compound & symmetry & functional & lattice thermal conductivity at 300 K from the Slack model [W/mK] & observed \\
\hline
Lu2SiO5 & P21/c & Slack's formula on r²SCAN+rVV10's elastic constants & 2.0 & Lu2SiO5 (monoclinic C, C2/c): thermal conductivity 5.3 W/(m K) (single crystal) \\
Li3Hf9Ni3Pd5PtAl3Sn6 & Cm & Slack's formula on r²SCAN's elastic constants & 4.9 & - \\
Li3Mg5Ti14Si2O32 & #1 & Slack's formula on r²SCAN+U's elastic constants & 3.1 & - \\
ZnAl31As31Po & #160 & Slack's formula on r²SCAN's elastic constants & 2.6 & - \\
Sr15LaAcHf15O48 & #1 & Slack's formula on r²SCAN's elastic constants & 3.7 & - \\
Ba4CaLaFe6O16 & #123 & Slack's formula on r²SCAN+U's elastic constants & 5.6 & - \\